With RPBE//r²SCAN+rVV10, we obtain for the reaction 1/2 H2(g) → H(surface) on initially bare Si(111), with adatoms and rest atoms (2×2), after adsorbing 7.8 H per nm² (1.53 nm² cell) (remark: r2SCAN+rVV10 missed its lab check on metals; a rebuilt layer, which a real surface needn't reach) an average ΔE of reaction over the coverage range from zero to the present coverage of -0.76 eV and a ΔEr averaged over the coverage interval starting at 5.2 nm⁻² and ending at this coverage of -0.73 eV. With DD-RSH-CAM, we obtain for a phosphorus-for-aluminum substitution (P_Al) in ScAl7N8 in Cm, No. 8 (chemically ordered alloy, 2a site, 4 N neighbors, mean bond length 1.91 Å) (remark: a charge may not be stable) a lowest stable charge state of -4 e. Calculations on Br in place of one Ni atom in the top plane of the ferromagnetic Ni(111) surface (Br moves off-site on relaxation) with rev-vdW-DF2 (remark: this method missed its lab check on pure metals) yield a substitution energy with Br referenced to HBr(g) − ½ H2(g) and Ni to ferromagnetic bulk Ni of -0.73 eV and a ΔE_seg (this site minus the equivalent site at 4.0 Å depth) of -3.39 eV. With ωB97M-V without VV10//ωB97X-D3(BJ), we obtain for gaseous GeCl(OEt) (name: chloro(ethoxo)germanium) a μ of 1.25 D. Calculations on gaseous Rh(CO)3 (name: tricarbonylrhodium) with r²SCAN-D4//ωB97X-D3(BJ) (remark: not checked against measurements) yield an IE_v of 8.07 eV, an adiabatic ionisation energy of 7.72 eV, an EA (vertical) of 1.81 eV, an electron affinity E(optimized neutral) − E(optimized anion) of 2.52 eV and a first VDE of the corresponding monoanion of 3.18 eV. Calculations on an extra Ru atom in amorphous sp²-bonded BN (charge +1, mean over cells' lowest sites) with r2SCAN (remark: this method missed its lab check; the glass is a bond-switching model) yield a nearest-neighbor distance of Ru of 2.06 Å. Calculations on WF6(ads) on bare cubic-phase TaN(100), distorted (undissociated, 0.65 molecules/nm²) with rev-vdW-DF2 (remark: the thin slab distorts; the surface is metastable, as it has a lower form; a bond of the surface opens) yield a shortest W(adsorbate)-Ta(surface) bond length of 2.58 Å. With one-shot HSE06 on r²SCAN+rVV10 orbitals and geometries, we obtain for a free-standing (011) film of 6 cation layers cut from polar orthorhombic (Pca21) HfO2 (polar axis c, with 3 H2O taken up on each face and 1 × (H⁺ taken off on the positive face and H⁺ added on the negative face) per 37 Å² cell) (remark: not checked against measurements; some molecules are loosely bound and turn easily; sensitive to the arrangement of H; the k-mesh can miss a band edge) an electron affinity (EA) based on the bulk conduction band edge, on the face with positive polarisation charge of 0.97 eV and an electron affinity of the P− face measured from the bulk EC of 1.18 eV. With DD-RSH-CAM, we obtain for a chlorine-for-nitrogen substitution (Cl_N) in sinoite (disilicon dinitride oxide) a most positive stable charge of 2 e and a lowest stable charge state of -2 e. With HSE06 on r²SCAN geometries, we obtain for an H atom (neighbours Zn at 1.66 Å (which has 3 O), In at 2.18 Å (5 O); nearest O at 2.35 and 2.47 Å) with the most spin in its sphere at interstitial H (charge 0; as H on metal; nearest metals Zn at 1.7 Å, In at 2.2 Å, Zn at 2.3 Å, Zn at 2.7 Å and In at 3.2 Å) in amorphous indium zinc oxide with an atomic In:Zn ratio of 1:2 (remark: a learned potential made the glass; the structure isn't a minimum in HSE06; this form is never the stable one in HSE06) an A_iso(¹H) of 912 MHz, a ¹H hyperfine coupling tensor principal component (smallest in magnitude) of 910 MHz, a ¹H HFCC (intermediate-magnitude principal component) of 912 MHz and a ¹H hyperfine coupling tensor principal component (largest in magnitude) of 914 MHz. Calculations on the gas-phase reaction Si(OH)(OMe)3 → Si(OMe)3 + OH with a collision-limit estimate on ωB97M-V//PBE0-D3(BJ) (remark: not checked against measurements) yield an upper bound on log10(k∞/s⁻¹) at 200 °C of -45.7, an upper bound on log10(k∞/s⁻¹) at 300 °C of -34.6 and an upper bound on log10(k∞/s⁻¹) at 400 °C of -26.8. With r2SCAN, we obtain for yttrium-doped Hf0.5Zr0.5O2, monoclinic P21/c polymorph, 6.25% cation-site substitution, 1.56% of O sites vacant as compensation (epitaxially strained to the (111) plane of the polar phase at +3% biaxial strain, in its own lowest-energy orientation, single Hf15Zr15Y2O63 SQS) (remark: not checked against measurements) a min(apc, bpc, cpc) of 5.024 Å, a second-longest pseudocubic lattice parameter of 5.187 Å and a longest pseudocubic axis of 5.355 Å. Calculations on a perovskite SrTiO3/BaZrO3 (110) superlattice (2/2 stacking of cation planes, fully relaxed cell, P2 symmetry, pseudocubic setting a ≤ b) with PBEsol on r²SCAN+rVV10 geometries (remark: this method missed its lab check; its symmetry isn't settled) yield an ion-clamped dielectric constant in the a direction of 5.37, a high-frequency dielectric constant along b of 5.38 and a clamped-ion dielectric constant in the c direction of 4.99. Calculations on the Σ5 (210)[001] symmetric tilt grain boundary in CsCl-type IrAl with PBEsol (remark: not checked against measurements) yield an interfacial energy of the grain boundary of 1.431 J m-2. Calculations on Al in place of one Si atom 5.6 Å below the Si-terminated ZrSi2(021) surface (axes c < a < b) with BEEF-vdW on rescaled rev-vdW-DF2 geometries (remark: the same calculation in rev-vdW-DF2 missed its lab check on pure metals) yield a reaction energy ΔE for host + Al(s) → Al-substituted host + Si(s) of 0.52 eV. Calculations on an O atom (bonded to 4 Zn at 1.95 to 1.97 Å) in amorphous indium zinc oxide with an atomic In:Zn ratio of 1:3 (quenched sample no. 2, free of defects) with r²SCAN with semicore states (remark: such values missed their lab check; a learned potential made the glass) yield a ¹⁷O quadrupolar coupling constant C_Q of 3.50 MHz. With B2GP-PLYP-D3(BJ)//ωB97X-D3(BJ), we obtain for gaseous OsS2⁻ (doublet, anion of: osmium disulfide) an electronic energy of the quartet relative to the doublet of 0.45 eV. With HSE06 on r²SCAN geometries, we obtain for an extra Ge atom in hydrogenated amorphous silicon carbonitride (SiCN:H) with 39% H (charge 0, mean over cells' lowest sites) (remark: not checked against measurements; the glass is a bond-switching model) a solution energy relative to a free Ge atom of -2.45 eV. With ωB97M-V//ωB97X-D3(BJ), we obtain for the gas-phase dissociation SiH2(nPr)⁻ → SiH(nPr) + H⁻ (remark: not checked against measurements) an E_diss at 0 K of 3.26 eV. With RPBE on rescaled r²SCAN geometries, we obtain for a free-standing 1.23 nm thick (111) film of CoSi2 in Fm-3m (12 atomic layers, both faces Si-terminated and cut 0.77 Å above the next Co layer, with 8.2 H atoms/nm² adsorbed in an ordered layer on the top face) a DOS at EF per conductor atom of 0.464 states/(eV atom). With PBEsol (partly with r²SCAN force constants) + Boltzmann transport (3- and 4-phonon and isotope scattering), we obtain for diamond-cubic germanium in Fd-3m, No. 227 (calculated under the RTA at a temperature of 300 K) (remark: the host's gap nearly or wholly closes in this functional) a phonon frequency at 10% thermal conductivity accumulation of 0.51 THz, a phonon frequency at 50% thermal conductivity accumulation of 1.4 THz and a phonon frequency at 90% thermal conductivity accumulation of 3.6 THz. With RPBE//rev-vdW-DF2, we obtain for the surface reaction HI(ads) → H(ads) + I(ads) on Mo(321) (remark: not checked against measurements) a reaction energy with each species adsorbed separately of -2.46 eV. Calculations on the recoil ejection of O from the surface of rearranged form of amorphous SiO2 with F (PKA: O with 2 O–Si bonds to the surface, depth from topmost atom: 0.80 Å, direction: outward normal, cell: 1.45 nm², temperature: 0 K) with r²SCAN molecular dynamics (remark: not checked against measurements; a learned potential made the glass) yield a min. recoil energy required for ejection of 10.9 eV and a recoil-threshold to frozen-atom-removal energy ratio of 1.15. Calculations on β-tungsten monoboride in Cmcm, No. 63 (at the r2SCAN equilibrium geometry, lattice constants ordered c < a < b) with LAK + Boltzmann transport with a constant relaxation time (remark: the same calculation in r2SCAN missed its lab check on Hall coefficients for a constant mean free path) yield a low-field ordinary Hall constant at 295 K for a field applied along the a direction (positive if hole-like) of -0.832 ×10⁻¹⁰ m³/C, an ordinary RH at 295 K (H ∥ b, low-field limit, negative if electron-like) of -0.861 ×10⁻¹⁰ m³/C, an ordinary Hall coefficient R0 in the low-field limit (T = 295 K, H ∥ c, negative for electrons) of -2.04 ×10⁻¹⁰ m³/C and a directionally averaged low-field Hall coefficient R0 at T = 295 K of -1.25 ×10⁻¹⁰ m³/C.